First-principles data

PbRb2Te2 (Ibam, #72), under biaxial strain of +0.75% in the (001) plane; DFT-HSE06; computed smallest valence-to-conduction band gap at the same k-point 1.993 eV; direction-averaged hole mass mh (harmonic mean) 1.503 m_0; ΔE vs. the undeformed cell 0.405 meV per atom; mean in-plane stress (negative in compression) 0.191 GPa
MgCdMn2Te4 (R3m); DFT-PBEsol (remark: not the ground state); total magnetic moment per atom 1.25 μ_B/atom